DFT results

| crystal | symmetry | functional | result |
|---|---|---|---|
| Sc3Rh4Ge | P4/mmm | r²SCAN | 11 component of the elastic stiffness tensor in Voigt notation 247 GPa; 12 component of the elastic stiffness tensor in Voigt notation 108 GPa; 13 component of the elastic stiffness tensor in Voigt notation 141 GPa; 33 component of the elastic stiffness tensor in Voigt notation 219 GPa; 44 component of the elastic stiffness tensor in Voigt notation 64.5 GPa; 66 component of the elastic stiffness tensor in Voigt notation 27.5 GPa |
| C14H13N5OZn | P-1, No. 2 | r2SCAN+rVV10 | principal EFG component V_zz at the Zn site 5.25 ×10²¹ V/m²; asymmetry parameter of the electric field gradient at Zn 0.31; absolute value of eQV_zz/h at the zinc nucleus 15.5 MHz; highest Zn NQR frequency 4.57 MHz; principal EFG component V_zz at the O site 13.5 ×10²¹ V/m²; asymmetry parameter of the electric field gradient at O 0.95 |
| Pu2HCl3 | C2/m | r2SCAN+U | nearest-neighbour Pu–H distance 2.39 Å; nearest-neighbour Pu–Cl distance 2.80 Å |
| Ti3VGa2 | P-3m1, No. 164 | r²SCAN | interband contribution to ε_2 at 3 eV 19; interband contribution to ε_2 at 5 eV 7.3 |
| Tl2Mn2AsS6 | C2/m, No. 12 | HSE06 | computed bandgap E_g for a single spin orientation 1.88 eV |
| Cd2Ti3O8 | C2/m | r²SCAN | band gap E_g neglecting spin-orbit coupling (r2SCAN) 2.95 eV |
| Mg7FeSi4O16 | P-1, No. 2 | r2SCAN+U | magnetic moment on the iron atom 3.48 Bohr magnetons |
| Al4Cr2O9 | P-3c1, No. 165 | r2SCAN+U | hole effective mass m_h* in the (001) plane 6.9 m_0; hole effective mass along c 9.3 m_0 |
| LaAm5N6 | C2/m, No. 12 | r²SCAN | ΔE_f -1.32 eV/atom |
| Ca2LaNi4In2 | C2/m | r²SCAN | C_abs/V of a small sphere in water (400–700 nm) 22 μm²/μm³; C_abs/V of a small sphere in water (700–1350 nm) 6.7 μm²/μm³ |
| AgScS2 | P3m1, No. 156 | r²SCAN | incompressibility 74 GPa |
| Ag2SnSe2 | R-3m, No. 166 | r²SCAN | Ag 4d projected DOS at the Fermi level (states/eV per Ag atom) 0.018; Sn 5s projected DOS at the Fermi level (states/eV per Sn atom) 0.064; Sn 5p projected DOS at the Fermi level (states/eV per Sn atom) 0.058; Se 4p projected DOS at the Fermi level (states/eV per Se atom) 0.11 |